First-principles data

Q: What does AM05 give for the (1 1 0) surface plane of cesium hexachlororuthenate (Fm$\bar{3}$m, no. 225) (10.7 Å film)?
A: The work function is 5.38 eV.

Q: What does HSE give for the (10$\bar{1}$0) surface plane of cesium manganese tribromide (P6$_3$/mmc, no. 194) (6.5 Å film) (remark: not the ground state)?
A: The calculated band gap is 4.05 eV.

Task: estimate the GGA-PBEsol result for the (1 1 0) surface plane of LaPt$_2$SnP (P4/nmm, no. 129) (4.5 Å film).
Answer: work function 4.08 eV

Q: What does r²SCAN give for the (0 1 0) surface plane of La$_3$Au$_2$As$_4$ (C2/m, no. 12) (8.4 Å film)?
A: The mean distance to the nearest neighbour is 2.680 Å, the distance between the film's outermost nuclei is 6.861 Å and the shortest distance between two atoms is 2.512 Å.

Q: What does MACE-MPA-0 (machine-learned potential) give for a neutral zinc-site vacancy in IrZnGa$_4$ (I4/mcm, no. 140) (24-atom cell, from the pure elements)?
A: The formation energy is 0.78 eV.

Task: estimate the r²SCAN result for MgAuIn (P$\bar{6}$2m, no. 189).
Answer: lattice constant a 7.779 Å and lattice constant c 3.449 Å

Q: What does r²SCAN+SOC give for a nitrogen dopant on an arsenic site in ordered AlP$_{0.25}$As$_{0.5}$Sb$_{0.25}$ (Amm2, no. 38) (1 in 12) (remark: doubtful: it includes the strain energy of another functional's geometry)?
A: The substitution energy is 0.22 eV.

Q: What does HSE give for the neutral silicon self-interstitial in Ge$_5$Si$_4$C (Cm, no. 8) (30-atom cell, from the pure elements) (remark: doubtful: it includes the strain energy of another functional's geometry)?
A: The formation energy is -1.18 eV.

Q: What does r²SCAN give for Ir substituting for Co (next to 4 Al and 4 Hf) in HfCo3Al2 (P-3m1) (1 in 18) (remark: doubtful: the cell isn't fully relaxed)?
A: The density of states within about 0.4 eV of the Fermi level is 0.368 states/eV per atom, the spin polarisation near the Fermi level is 48.65 %, the net spin moment of the cell is 7.118 μB and the largest spin moment on one atom is 0.989 μB.

Task: estimate the HSE result for the (0 1 0) surface plane of WRh$_5$ (Amm2, no. 38) (5.4 Å film).
Answer: work function 4.54 eV

Q: What does r²SCAN+rVV10 give for the (1 1 0) surface plane of magnesium dicarbide (P4$_2$/mnm, no. 136) (13.9 Å film)?
A: The ionization potential is 6.62 eV.

Task: estimate the HISS+SOC result for the (0 0 1) surface plane of strontium tellurate (P2/c, no. 13) (10.6 Å film).
Answer: ionization potential 7.98 eV

Q: What does mBEEF give for a cesium dopant on a barium site in NaBa$_3$RuO$_6$ (R$\bar{3}$c, no. 167) (1 in 12) (remark: not the ground state)?
A: The net spin moment of the cell is 11 μB and the largest spin moment on one atom is 1.944 μB.

Task: estimate the r²SCAN+SOC result for the (0 1 0) surface plane of BaCuBiSe$_3$ (P2$_1$/m, no. 11) (10.4 Å film).
Answer: ionization potential 4.19 eV

Q: What does PET-OMat-S (machine-learned potential) give for Mo$_2$CoNiSi$_2$ (R3m, no. 160)?
A: The volume is 14.4 Å³ per atom.

Q: What does LDA give for a silicon dopant on a boron site in CsB$_3$H$_3$ (Fm$\bar{3}$m, no. 225) (1 in 24) (remark: doubtful)?
A: The net spin moment of the cell is 0.500 μB and the largest spin moment on one atom is 0.008 μB.